Computed values

transition-state theory on rev-vdW-DF2//r²SCAN+rVV10 run on bare W(110) surface, reaction HfCp(NMe2)3 → C11H22HfN3* + H* (by C-H scission; HfCp(NMe2)3 = (cyclopentadienyl)tris(dimethylamido)hafnium) at a full inhibitor layer of ethanol (bound by EtOH → C2H5O* + ½ H2; 6.7 per nm²), 10 Pa gas pressure, 1.48 nm² cell (remark: not checked against measurements; a product has no bond to the surface, and might desorb; an unconfirmed saddle; with estimated vibrations) finished: log10 of the reverse rate constant in s⁻¹ (250 °C) = -1.1
transition-state theory on r²SCAN+rVV10 run on amorphous Al2O3 with 7.2 OH per nm², reaction O-H* + BCl3 → O-BCl2* + HCl, 1.11 nm² cell, gas at 10 Pa (remark: this method missed its lab check on sticking probabilities; a lower path may exist; one patch of a glass that a learned potential made; other bonds change too; the saddle may be that of another motion; the slab has a lower form; with estimated vibrations) finished: log10 of the reverse rate constant in s⁻¹ (250 °C) = 7.5, log10 of the reaction probability per collision (250 °C) = 0.0
transition-state theory on rev-vdW-DF2//r²SCAN+rVV10 run on bare Cu(111) surface, reaction [C5H7O2]* + Hf(NMe2)4 → NMe2* + [C5H7O2]Hf(NMe2)3* (Hf(NMe2)4 = tetrakis(dimethylamido)hafnium) at a full inhibitor layer of acetylacetone (enol) (bound by Hacac → C5H7O2* + ½ H2; 2.7 per nm²), less one molecule per cell,, 10 Pa gas pressure, 1.48 nm² cell (remark: not checked against measurements; a product has no bond to the surface, and might desorb; from a constrained structure, not a true saddle; with estimated vibrations) finished: log10 of the reverse rate constant in s⁻¹ (250 °C) = 6.6
transition-state theory on HSE06-D3(BJ)//r²SCAN+rVV10 run on amorphous HfO2 with 6.7 OH per nm², reaction Hf(NEtMe)4 → HfC12H32N4(H)* (in which the surface's O-H bond parts, with what it took from the surface in brackets; Hf(NEtMe)4 = tetrakis(ethylmethylamido)hafnium) at a full inhibitor layer of bis(dimethylamino)dimethylsilane (bound by SiMe2(NMe2)2 + H* → SiC4H12N* + C2H7N; 1.7 per nm²), 1.19 nm² cell, gas at 10 Pa (remark: not checked against measurements; a product has no bond to the surface, and might desorb; one patch of a glass that a learned potential made; with estimated vibrations) finished: log10 of the reverse rate constant in s⁻¹ (250 °C) = 12.8
transition-state theory on r²SCAN+rVV10 run on bare Ru(0001), reaction Ru(C6H6)(chd) → C12H13Ru* + H* (by C-H scission; Ru(C6H6)(chd) = (benzene)(1,3-cyclohexadiene)ruthenium) at a full inhibitor layer of (dimethylamino)trimethylsilane (bound by SiMe3(NMe2) → SiC5H14N* + ½ H2; 1.9 per nm²), 1.57 nm² cell, gas at 10 Pa (remark: not checked against measurements; the inhibitors move aside, over an unknown barrier; with estimated vibrations) finished: log10 of the reverse rate constant in s⁻¹ (250 °C) = 6.8, log10 of the reaction probability per collision (250 °C) = -0.1
transition-state theory on rev-vdW-DF2//r²SCAN+rVV10 run on a-Si3N4 with 4.3 NH2/nm² and 4.3 NH/nm², reaction N-H* + WOCl4 → N-WOCl3* + HCl, 10 Pa gas pressure, 1.16 nm² cell (remark: this method missed its lab check on sticking probabilities; its edge-sharing tetrahedra may be unusually reactive; one patch of a glass that a learned potential made; the saddle may be that of another motion; the slab has a lower form) finished: log10 of the reverse rate constant in s⁻¹ (250 °C) = 12.2, log10 of the reaction probability per collision (250 °C) = 0.0
transition-state theory on rev-vdW-DF2//r²SCAN+rVV10 run on bare TiN(100), reaction RuO4 → RuO3* + O* at a full inhibitor layer of thiophene (bound by thiophene → C4H3S* + ½ H2; 3.9 per nm²), less one molecule per cell,, 1.78 nm² cell, gas at 10 Pa (remark: not checked against measurements; an unconfirmed saddle; other bonds change too; with estimated vibrations) finished: log10 of the reverse rate constant in s⁻¹ (250 °C) = 6.8
transition-state theory on r²SCAN+rVV10 run on bare Mo(110) surface, reaction HBpin → B(pin)* + H* (HBpin = pinacolborane), 10 Pa gas pressure, 1.12 nm² cell (remark: this method missed its lab check on sticking probabilities) finished: log10 of the reverse rate constant in s⁻¹ (250 °C) = 10.2, log10 of the reaction probability per collision (250 °C) = 0.0